Simulation summary

With r2SCAN+rVV10, we obtain for dimethylaminosilane (DMAS) adsorbed on a bare Cu(111) slab (coverage 1.14 per nm², intact) a closest bonding distance of adsorbate Si to surface Cu of 2.32 Å, a closest bonding distance of adsorbate N to surface Cu of 2.18 Å, a closest bonding distance of adsorbate H to surface Cu of 1.62 Å, a maximum change in Si–H bond length upon adsorption of 0.184 Å, a maximum change in Si–N bond length upon adsorption of 0.073 Å and a maximum change in C–N bond length upon adsorption of 0.022 Å.